r²SCAN, from the optical spectrum run on Ge4O7F [Imm2] finished: plasma energy of the free electrons = 3.29 eV